First-principles data

Formula & Symmetry & Method & Result \\
\hline
LaY2Co2 intermetallic & C2/c, No. 15 & r2SCAN & resistivity times mean free path along worst axis 40.4 ×10⁻¹⁶ Ω m² \\
SrScGa2 intermetallic & P4/mmm, No. 123 & r2SCAN & resistivity times mean free path along worst axis 25.7 ×10⁻¹⁶ Ω m² \\
ScCoAl2 & Pnma & r2SCAN & resistivity times mean free path along worst axis 98.9 ×10⁻¹⁶ Ω m² \\
yttrium cobalt aluminum germanide (Y2Co4AlGe3) & P-4m2, No. 115 & r2SCAN & resistivity times mean free path along worst axis 29.3 ×10⁻¹⁶ Ω m² \\
Zr5Al4 & P63/mcm & r2SCAN & resistivity times mean free path along worst axis 29.3 ×10⁻¹⁶ Ω m² \\
Y2AgZn3Al4 & P-4m2 & r2SCAN & resistivity times mean free path along worst axis 17.3 ×10⁻¹⁶ Ω m² \\
palladium gold boride (Pd3AuB) & Amm2, No. 38 & r2SCAN & resistivity times mean free path along worst axis 10.9 ×10⁻¹⁶ Ω m² \\
barium ruthenium platinum phosphide (Ba2RuPtP) & P4/nmm, No. 129 & r2SCAN+rVV10 & resistivity times mean free path along worst axis 119 ×10⁻¹⁶ Ω m² \\
Ta2V3Mn intermetallic & R-3m, No. 166 & r2SCAN & resistivity times mean free path along worst axis 17.8 ×10⁻¹⁶ Ω m² \\
Rh2Cu2Zn3 intermetallic & R-3m, No. 166 & r2SCAN & resistivity times mean free path along worst axis 13.2 ×10⁻¹⁶ Ω m² \\
Sc6RhSn2 intermetallic & P-62m, No. 189 & r2SCAN & resistivity times mean free path along worst axis 63.3 ×10⁻¹⁶ Ω m²; spin polarisation of current 15 % \\
Ti2VGaC & P4/mmm & r2SCAN & resistivity times mean free path along worst axis 78.4 ×10⁻¹⁶ Ω m² \\